DFT results

LDA predicts that Ta$_2$O$_5$ in Pmmn has a total-energy difference E − E_Pmm2 of -16.06 meV per atom.